Calculated properties

a-Al2O3/a-InGa3Zn2O8 interface with a nearby oxygen vacancy, interface 2, depth 6.5 Å into a-InGa3Zn2O8, CN(Ga) = 1, CN(In) = 2, CN(Zn) = 1; r2SCAN (remark: one site in one model; one charge is only metastable; the glass itself may hold the carrier; a nearby site is lower; a lower state of another sort isn't counted; not converged with the cell's size; a lower structure may be missing; the same calculation in HSE06 missed its lab check); transition level above valence band of amorphous InGa3Zn2O8 (+2/+1) 2.51 eV; transition level above valence band of amorphous InGa3Zn2O8 (+2/0) 1.82 eV
V_O with added N near the a-HfO2/a-InGa3Zn2O8 interface, distance from interface 1 into the amorphous HfO2: 0.2 Å; r2SCAN (remark: one site in one model; one charge is only metastable; the glass itself may hold the carrier; includes a wider rearrangement of the stack; the same calculation in HSE06 missed its lab check); transition level above valence band of amorphous InGa3Zn2O8 (+3/+2) 2.03 eV; transition level above valence band of amorphous InGa3Zn2O8 (+2/-1) 2.05 eV